DFT results

At the LAK on r2SCAN geometries level, an O atom (bonded to 1 In, 2 Ga and 1 Zn at 1.84 to 2.39 Å) in a-InGaZnO4 cooled at a rate of 3 × 10¹² K/s (pristine, quenched model 1) (remark: such values missed their lab check; a learned potential made the glass) shows a ¹⁷O C_Q of 3.08 MHz.